DFT results

[DFT-HSE06] pyrite-type N2Pd (Pa-3), Sc dopant on a Pd site (Sc_Pd), 1 out of 8 (remark: doubtful: it includes the strain energy of another functional's geometry): energy of substitution = -3.15 eV
[DFT-PBEsol] SmCoSi3 (Fmm2): unit-cell edge length a = 5.709 Å, cell length b = 5.719 Å, length of lattice vector c = 9.539 Å
[DFT-HSE06] monoclinic As3In7P2Sb2 (Cm): computed energy separation between the highest filled and lowest empty states = 0.000 eV
[DFT-HSE06] PdAg3 (P63/mmc), neutral Ag-on-Pd antisite, 24-atom cell, Pd-rich (remark: doubtful: it includes the strain energy of another functional's geometry): formation enthalpy = 0.50 eV
[DFT-HSE06] orthorhombic LuSn2 (Cmcm), (001) slab, slab thickness = 6.4 Å: computed band-gap energy = 0.00 eV
[DFT-r2SCAN] rhombohedral AsAu3Mg4 (R-3m), (10-10) slab, slab thickness = 4.0 Å: computed band-gap energy = 0.00 eV
[DFT-HSE06] half-Heusler RuSbV (F-43m), (110) slab, slab thickness = 10.6 Å: computed band-gap energy = 0.51 eV
[rVV10] monoclinic ordered Si0.5Ge0.5S (Cm): computed band-gap energy = 0.00 eV